We ran transition-state theory on rev-vdW-DF2//r²SCAN+rVV10 on the reaction HfCp(OMe)3 → Hf(OMe)3* + C5H5* (HfCp(OMe)3 = (cyclopentadienyl)trimethoxohafnium) on clean Cu(111) (0.88 nm² cell, gas at 10 Pa) (remark: this method missed its lab check on sticking probabilities; crowded by its periodic images) and found that its log10 of the back-reaction rate constant in s⁻¹ at 250 °C is -0.8.

When the reaction O-H* + MoCl5 → O-MoCl4* + HCl at a full inhibitor layer of (dimethylamino)dimethyl(3,3,3-trifluoropropyl)silane (bound by SiMe2(C2H4CF3)(NMe2) + H* → SiC5H10F3* + C2H7N; 2.1 per nm²), less one molecule per cell, on amorphous SiO2 with 4.1 OH per nm² (1.45 nm² cell) is calculated with r²SCAN+rVV10 (remark: one patch of a glass that a learned potential made; the slab has a lower form), the d$_{TS}$(H–Cl), reacting atoms is 1.47 Å, the d$_{TS}$(Mo–O), reacting atoms is 2.03 Å, the d$_{TS}$(O–H), reacting atoms is 1.32 Å and the d$_{TS}$(Mo–Cl), reacting atoms is 2.66 Å.